{"formula": "Ag₃AsSe₄", "sg": "P4̄3m", "xc": "r2SCAN+rVV10", "absorption of a small sphere in water (400 to 700 nm) [μm²/μm³]": 10, "absorption of a small sphere in water (700 to 1350 nm) [μm²/μm³]": 8.0}
{"formula": "HoTl", "sg": "Pm3̄m", "xc": "r2SCAN", "absorption of a small sphere in water (400 to 700 nm) [μm²/μm³]": 15, "absorption of a small sphere in water (700 to 1350 nm) [μm²/μm³]": 4.2}
{"formula": "LaCuZn₃", "sg": "P6₃/mmc", "xc": "r2SCAN", "absorption of a small sphere in water (400 to 700 nm) [μm²/μm³]": 20, "absorption of a small sphere in water (700 to 1350 nm) [μm²/μm³]": 4.3}
{"formula": "LaRh₂Sn", "sg": "Pmmn", "xc": "r2SCAN", "absorption of a small sphere in water (400 to 700 nm) [μm²/μm³]": 17, "absorption of a small sphere in water (700 to 1350 nm) [μm²/μm³]": 4.6}